ordered PbS₀.₅Se₀.₅ in C2/m, monoclinic, (010) surface, 8.4 Å thick layer
functional: LDA
average distance from each atom to its closest neighbor: 2.749 Å
vertical distance between the film's topmost and bottommost nuclei: 6.219 Å
shortest nearest-neighbor distance: 2.703 Å

SnCuO₂ in P4mm, tetragonal, two-dimensional crystal, 1L
functional: rev-vdW-DF2
average distance from each atom to its closest neighbor: 2.019 Å
vertical distance between the top and bottom atoms: 1.572 Å
length of lattice vector a: 3.810 Å

Bi2O2Te in I4/mmm, (101) surface, 7.7 Å film
functional: PBE
average distance from each atom to its closest neighbor: 2.377 Å
vertical distance between the film's topmost and bottommost nuclei: 5.934 Å
shortest nearest-neighbor distance: 2.190 Å

CoRe₃, thin film exposing the (101̄0) face, about 9 Å thick, with molybdenum in place of the outermost rhenium
functional: LDA
average distance from each atom to its closest neighbor: 2.576 Å
vertical distance between the top and bottom atoms: 7.476 Å
distance from a substituent to the closest unsubstituted atom of the slab: 2.544 Å

L10 InMg, (110) surface, 4.6 Å thick layer
functional: PBEsol
average distance from each atom to its closest neighbor: 3.139 Å
vertical distance between the film's topmost and bottommost nuclei: 2.262 Å
shortest nearest-neighbor distance: 3.139 Å

PdSeS in Pca2₁, orthorhombic, (010) surface, 11.4 Å thick layer
functional: PBEsol
average distance from each atom to its closest neighbor: 2.277 Å
vertical distance between the film's topmost and bottommost nuclei: 9.456 Å
shortest nearest-neighbor distance: 2.216 Å

Ru2IrCo in I4/mmm, (100) surface, 5.6 Å film
functional: PBE
average distance from each atom to its closest neighbor: 2.566 Å
vertical distance between the film's topmost and bottommost nuclei: 3.649 Å
shortest nearest-neighbor distance: 2.526 Å

InYN₂ in P4/nmm, tetragonal, (100) surface, 6.9 Å thick layer
functional: PBE
average distance from each atom to its closest neighbor: 2.258 Å
vertical distance between the film's topmost and bottommost nuclei: 5.025 Å
shortest nearest-neighbor distance: 2.251 Å

Fe₂MoB₄ in Immm, orthorhombic, (001) surface, 12.5 Å thick layer
functional: PBEsol
average distance from each atom to its closest neighbor: 1.933 Å
vertical distance between the film's topmost and bottommost nuclei: 10.79 Å
shortest nearest-neighbor distance: 1.777 Å

Ga6Te3Se2S, sheet
functional: PBEsol
average distance from each atom to its closest neighbor: 2.486 Å
vertical distance between the top and bottom atoms: 4.935 Å
length of lattice vector a: 6.721 Å
mean bond length at the Se site for 3-fold coordination: 2.522 Å
mean bond length at the S site for 3-fold coordination: 2.403 Å

rock-salt lanthanum monoantimonide in Fm3̄m, cubic, (001) surface, 12.9 Å thick layer
functional: PBEsol
average distance from each atom to its closest neighbor: 3.187 Å
vertical distance between the film's topmost and bottommost nuclei: 9.749 Å
shortest nearest-neighbor distance: 3.149 Å

beta-lead monoxide in Pbcm, orthorhombic, two-dimensional crystal, 1L
functional: r2SCAN+rVV10
average distance from each atom to its closest neighbor: 2.214 Å
vertical distance between the top and bottom atoms: 2.721 Å
length of lattice vector a: 4.695 Å
lattice parameter b: 5.557 Å